Calculated properties

r2SCAN predicts that orthorhombic HfFeSi(100) [No. 62] (outermost layer Hf, subsurface Hf) has an E_vac − EF of 3.7 eV.
r2SCAN+U predicts that tetragonal NiSb2O6(001) [No. 136] (outermost layer half a plane of NiO2, subsurface SbO2) has a scalar surface stress ½ Tr f (positive if tensile) of -0.6 N/m.
DD-RSH-CAM predicts that Te vacancy in CdZnTe2 [R3m] (site 3a at 0 0 0.62) has an E(+2/0) - E_VBM of 0.59 eV, an E_CBM - E(+2/0) of 1.52 eV, an E(0/-2) - E_VBM of 1.88 eV and an E_CBM - E(0/-2) of 0.23 eV.
r2SCAN gives a dilute P solute in V5Si3 [P63/mcm] (remark: it replaces Si) an E_sol at the solubility limit of 0.35 eV and a ΔV on adding the solute of -1.7 Å³ per solute atom.